{"compound": "Ga1 Mg2 Ti1", "space_group": "P4/mmm", "system": "Ti-site Mo, 1 in 8", "method": "DFT (r2SCAN)", "density of states within about 0.4 eV of the Fermi level [states/eV per atom]": 0.492}
{"compound": "PdNi4AlP", "space_group": "P4/mmm", "method": "SOGGA", "density of states within about 0.4 eV of the Fermi level [states/eV per atom]": 0.295}
{"compound": "Ti2FeIr", "space_group": "Fm-3m", "method": "DFT-PBEsol", "net magnetic moment [μB/atom]": 0.2}
{"compound": "pyroxene-type BiGaO3", "method": "PET-OMat-S+D3(BJ) (machine-learned potential)", "volume [Å³/atom]": 14}
{"compound": "NaLa2FeO6", "space_group": "R-3", "system": "neutral H interstitial, 30-atom cell, from the pure elements", "method": "hybrid DFT (HSE06)", "remark": "doubtful: it includes the strain energy of another functional's geometry", "formation energy [eV]": -0.5}
{"compound": "Ag2 Ra1 Se4 Si1", "space_group": "I222", "method": "DFT-PBEsol", "bulk modulus [GPa]": 37}
{"compound": "Hf5 Mo1 N6(10-10) slab", "space_group": "P-62m", "system": "9.2 Å film", "method": "hybrid DFT (HSE06)", "remark": "doubtful: it includes the strain energy of another functional's geometry", "surface energy [J/m2]": 2.6}
{"compound": "Ga2 Po1 Se4(100) slab", "space_group": "I4/m", "system": "7.5 Å film", "method": "hybrid DFT (HSE06)", "remark": "doubtful: it includes the strain energy of another functional's geometry", "surface energy [J/m2]": 0.2}
{"compound": "InGa4Al3N8", "space_group": "Cm", "system": "neutral Al vacancy (site 2 of 3), 32-atom cell", "method": "DFT-PBEsol", "remark": "doubtful: the moment doesn't fit the electron count, so bands are partly filled on this k-mesh", "net spin moment of the cell [μB]": 2.5, "largest spin moment on one atom [μB]": 0.498}
{"compound": "Hf3Co4Si4", "space_group": "Immm", "system": "neutral Co-on-Si antisite (6-fold site), 33-atom cell", "method": "DFT (r2SCAN)", "mean outward shift of the defect site's first shell of neighbours [Å]": 0.001, "largest shift of a host atom [Å]": 0.146}
{"compound": "Au4Cu3Zn", "space_group": "C2/m", "system": "Ni substituting for Cu (next to 8 Au and 4 Zn), 1 in 12", "method": "DFT (r2SCAN)", "substitution energy [eV]": 0.3}
{"compound": "As3 Mo3 Rb2", "space_group": "P-6m2", "system": "neutral Mo on the As site (site 1 of 2), 32-atom cell", "method": "DFT (r2SCAN)", "mean outward shift of the defect site's first shell of neighbours [Å]": 0.096, "largest shift of a host atom [Å]": 0.168}
{"compound": "In2 Pd8 Zn1", "system": "film, in (110) orientation,, about 12 Å thick (on the ordered crystal's own axes), with Cd for the outermost In", "method": "hybrid DFT (HSE06)", "calculated band gap [eV]": 0.0}
{"compound": "SrCa2Ag9", "space_group": "C2/m", "system": "neutral Ca interstitial, 36-atom cell, from the pure elements", "method": "DFT (r2SCAN)", "formation energy [eV]": 1.9}
{"compound": "Ni2 Si6 Ti1", "space_group": "P-3m1", "method": "vdW-DF", "remark": "doubtful: it includes the strain energy of another functional's geometry", "formation energy [eV/atom]": -0.1}
{"compound": "Pt1 Zn3(100) slab", "space_group": "Pmmn", "system": "6.5 Å film", "method": "hybrid DFT (HSE06)", "density of states within about 0.2 eV of the Fermi level [states/eV per atom]": 0.298}
{"compound": "Ca1 Mg5 Se6", "space_group": "C2/m", "system": "neutral Se self-interstitial, 36-atom cell", "method": "BEEF-vdW", "calculated widest gap near the Fermi level [eV]": 2.296, "calculated gap between filled and empty levels [eV]": 2.296}
{"compound": "Sb1 Si1 Te3", "space_group": "R-3", "system": "2D slab, 1 layer", "method": "rVV10", "formation energy [eV/atom]": 0.0}
{"compound": "SnGeSi4", "space_group": "P3m1", "system": "neutral Ge vacancy (next to 1 Ge and 3 Si), 36-atom cell, from the pure elements", "method": "DFT (r2SCAN)", "formation energy [eV]": 0.9}
{"compound": "Hf1 Se8 Sn1 Zr2", "space_group": "P-3m1", "system": "Sn-site vanadium, 1 in 4", "method": "rVV10", "substitution energy [eV]": -0.5}
{"compound": "Ag2 I8 K1 Li4 Na1", "space_group": "Cm", "method": "hybrid DFT (HSE06)", "bulk modulus [GPa]": 15}
{"compound": "V4SnC2Se", "space_group": "P-6m2", "method": "DFT (r2SCAN)", "density of states within about 0.2 eV of the Fermi level [states/eV per atom]": 0.661}
{"compound": "SrCo2Al9", "space_group": "P6/mmm", "system": "Pt substituting for Co, 1 in 4", "method": "DFT (r2SCAN)", "substitution energy [eV]": -0.9}
{"compound": "niobium(II) sulfide", "space_group": "P3m1", "system": "Nb-site Sn, 1 in 18", "method": "r²SCAN+D3(BJ)", "substitution energy [eV]": 3.8}